diffusion of S through the fcc Au lattice; RPBE (remark: the same calculation in r2SCAN missed its lab check); E_m(S_Au–V_Au): 0.40 eV; migration barrier of the S interstitial or interstitialcy: 0.32 eV